DFT results

[PBEsol] otherwise H-covered Si(110), band of the Si-C stretch of CH3 bonded to Si (mixed with the wag of SiH2 bonded to C and Si; one mode per cell) at the reacting site before the step SiH2CH3* → SiH* + CH4(g) (at two bonded surface atoms (Si-SiH2CH3 and Si-H)), 1.3 nm² cell (remark: not checked against measurements): IIR per cell (E ⊥ surface) = 13 km/mol
[PBEsol] amorphous SiO2 with 4.1 OH per nm², band of the bend of OH bonded to Si (mixed with the Si-O stretch of OH bonded to Si; one mode per cell) at the reacting site after the step O-H* + SiHCl3 → O-SiHCl2* + HCl, 1.5 nm² cell (remark: not checked against measurements; one small patch, and a learned potential made the glass; the product may have lower forms): IIR per cell (E ⊥ surface) = 64 km/mol
[rev-vdW-DF2] β-Si3N4(0001) with 6.0 NH2/nm² and 6.0 NH/nm², band of the bend of NH bonded to two Si (the higher in wavenumber of 2 such; 2 modes per cell) at the reacting site after the step N-H* + SiMe2(NMe2)2 → N-SiMe(NMe2)2* + CH4, cell covering 1.5 square nanometres (remark: not checked against measurements; the product may have lower forms): IIR per cell (E ⊥ surface) = 90 km/mol